Simulation summary

- beta-As2Te3 (space group R-3m): vdW-DF-cx density 6.46 g/cm³, energy above competing phases -11 meV/atom, states at Fermi level 0.01 per eV per atom; vs experiment: As2Te3 (monoclinic, C2/m): density 6.25 g/cm³
- orthorhombic Mg4Te3S (space group Pmm2): r2SCAN+rVV10 density 3.51 g/cm³, energy above competing phases 44 meV/atom, cohesive energy 3.38 eV/atom
- tetragonal Li2ZnSiTe4 (space group I-42m): r2SCAN+rVV10 density 4.52 g/cm³, energy above competing phases 29 meV/atom, cohesive energy 3.06 eV/atom
- melilite-type Y2Be2GeO7: r2SCAN meta-GGA density 4.83 g/cm³, energy above competing phases -20 meV/atom, cohesive energy 6.43 eV/atom
- β-LuBO3: r2SCAN meta-GGA density 6.84 g/cm³, energy above competing phases 8 meV/atom, cohesive energy 7.09 eV/atom; vs experiment: LuBO3 (phase not stated): density 6.9 g/cm³
- orthorhombic SiTe (space group Cmc2_1): rev-vdW-DF2 density 4.58 g/cm³, energy above competing phases 42 meV/atom
- AgCdInS3 (space group Cc): r2SCAN+rVV10 density 4.86 g/cm³, cohesive energy 3.35 eV/atom
- trigonal Bi2In2Te5 (space group P-3m1): r2SCAN+rVV10 density 7.25 g/cm³, energy above competing phases 75 meV/atom, cohesive energy 2.79 eV/atom, states at Fermi level 0.46 per eV per atom
- Mo2TeS3 (space group P3m1): vdW-DF-cx density 6.01 g/cm³, energy above competing phases 51 meV/atom
- cubic V3Re (space group Fm-3m): r2SCAN meta-GGA density 10.42 g/cm³, energy above competing phases 1 meV/atom, states at Fermi level 0.95 per eV per atom
- cubic Ra2Ge (space group Fm-3m): r2SCAN meta-GGA density 6.20 g/cm³, energy above competing phases 22 meV/atom, cohesive energy 2.72 eV/atom, states at Fermi level 0.07 per eV per atom
- hexagonal antiperovskite LiBa3N: r2SCAN meta-GGA density 3.50 g/cm³, energy above competing phases -12 meV/atom, cohesive energy 2.87 eV/atom, states at Fermi level 0.59 per eV per atom
- Hf2MoO6 (space group P-1): r2SCAN+U density 9.06 g/cm³, energy above competing phases 76 meV/atom
- orthorhombic CdAlSbTe (space group Pmn2_1): r2SCAN meta-GGA density 5.04 g/cm³, energy above competing phases 8 meV/atom, cohesive energy 2.78 eV/atom
- β-ZnP2 (space group P2_1/c): r2SCAN+rVV10 density 3.63 g/cm³, energy above competing phases -107 meV/atom, cohesive energy 3.24 eV/atom; vs experiment: density 3.55 g/cm³ (β, monoclinic)
- orthorhombic TbFe4Si2 (space group Pnnm): r2SCAN meta-GGA density 7.30 g/cm³, energy above competing phases 30 meV/atom, states at Fermi level 0.43 per eV per atom
- tetragonal PdCu5Al2 (space group P-4m2): r2SCAN meta-GGA density 7.93 g/cm³, energy above competing phases 38 meV/atom, cohesive energy 4.14 eV/atom, states at Fermi level 0.31 per eV per atom
- tetragonal YIn(PO4)2 (space group I-4m2): r2SCAN meta-GGA density 4.73 g/cm³, energy above competing phases 28 meV/atom, cohesive energy 5.75 eV/atom
- BeSnP2 (space group I-42d): r2SCAN meta-GGA density 3.96 g/cm³, energy above competing phases 5 meV/atom, cohesive energy 3.75 eV/atom
- tetragonal Ba2Ti2O5 (space group P4/mmm): r2SCAN meta-GGA density 5.78 g/cm³, energy above competing phases 49 meV/atom, cohesive energy 6.21 eV/atom, states at Fermi level 0.19 per eV per atom
- rhombohedral CaNi3 (space group R-3m): revTPSS density 6.45 g/cm³, states at Fermi level 0.70 per eV per atom
- tetragonal MnIr2 (space group I4/mmm): r2SCAN+rVV10 density 17.79 g/cm³, energy above competing phases 49 meV/atom, cohesive energy 6.45 eV/atom, states at Fermi level 0.66 per eV per atom
- orthorhombic Sr2MnS3 (space group Pnma): r2SCAN+rVV10 density 3.81 g/cm³, energy above competing phases 12 meV/atom, cohesive energy 4.78 eV/atom
- tetragonal Zn3BeS4 (space group I-42m): r2SCAN+rVV10 density 3.85 g/cm³, energy above competing phases 10 meV/atom, cohesive energy 3.68 eV/atom